Computed values

[PBE] delta-molybdenum mononitride (P63mc), Sb dopant on a Mo site (site 2 of 2), 1 out of 16: D(E) averaged from about 0.4 eV below to about 0.4 eV above EF = 0.473 states/eV per atom